Simulation summary

HSE06 on r²SCAN geometries predicts that an H atom (of a hydroxyl; nearest O at 0.971 and 1.96 Å; its O has Ga at 2.02 Å (which has 5 O), Ga at 2.08 Å (4 O), Zn at 2.10 Å (5 O)) at an O vacancy holding two H (charge +2; as one H on metal and a hydroxyl; the missing O was bonded to 1 In and 2 Ga; nearest metals Ga at 1.9 Å, Ga at 2.1 Å, In at 2.3 Å, Zn at 2.9 Å and Zn at 3.1 Å) in amorphous-phase InGaZnO4 (remark: such values missed their lab check, which had only other elements; a learned potential made the glass; includes a lasting rearrangement of the glass) has a ²H quadrupole coupling constant C_Q of 0.279 MHz and a η (EFG) of 0.04.